We ran mBJ on γ-HMnO2 ([100], [010] shear strain component = +2.25%) and found that its max. atomic spin moment ms is 3.594 μB. When orthorhombic HfVO4 (Cmmm, #65) ((001) in-plane biaxial strain of +3%) is calculated with r2SCAN, the max. atomic spin moment ms is 1.034 μB. When orthorhombic BaMn3O7 (Pmmn, #59) is calculated with PBE+U, the max. atomic spin moment ms is 3.020 μB. When Mn3O4 (Fdd2) (-1.6% uniaxial strain along [001]) is calculated with optB88-vdW, the max. atomic spin moment ms is 4.161 μB. Measurements on unstrained Mn3O4 (hausmannite, I41/amd) find an ordered moment of 3.17 μB (for Mn, 29 K, octahedral B' site). When orthorhombic MnS (Cmc2_1, #36) is calculated with PBEsol, the max. atomic spin moment ms is 3.876 μB. As measured, MnS (α, Fm-3m) has an ordered moment of 5 μB (for Mn, 4.2 K). We ran PBE+U on orthorhombic Sr4Sc2Co2O9 (Fmmm, #69) and found that its max. atomic spin moment ms is 2.520 μB. We ran PBE+D3 on hexagonal LaCeBr6 (P-6, #174) (+3% strain along [0001], no Poisson relaxation) and found that its max. atomic spin moment ms is 0.961 μB. When monoclinic SrFeVF10 (Pc, #7) is calculated with PBE+U, the max. atomic spin moment ms is 3.750 μB.